DFT results

## intermetallic BaNi12Be6 (R-3m), (01-12) face, spin-restricted
DFT-r2SCAN results
surface energy per unit area: 2.0 J/m2

## vacancy-ordered double perovskite SnCs2Cl6 (Fm-3m), (110) face
r2SCAN+rVV10 results
surface energy per unit area: 0.2 J/m2

## antiperovskite PbLa3C, (100) face
r2SCAN+rVV10 results
surface energy per unit area: 0.9 J/m2

## C15 Pt2La, (100) face, alt. termination
DFT-PBE results
surface energy per unit area: 1.4 J/m2

## lithium magnesium tantalum oxide (LiMgTa4O12) (Cmmm), (110) face
DFT-r2SCAN results
surface energy per unit area: 0.9 J/m2

## intermetallic LiYPtSn (F-43m), (111) face
DFT-r2SCAN results
remark: may be polar
surface energy per unit area: 1.2 J/m2

## intermetallic TiPt2 (I4/mmm), (001) face
DFT-r2SCAN results
surface energy per unit area: 1.9 J/m2

## rock-salt LaN (Fm-3m), (210) surface
DFT-PBE results
surface energy per unit area: 0.7 J/m2